First-principles data

| compound | space group | method | magnetic moment [μB per atom] |
|---|---|---|---|
| UCs<sub>2</sub>Se<sub>3</sub> | Cmcm | r²SCAN+rVV10 | 0.0 |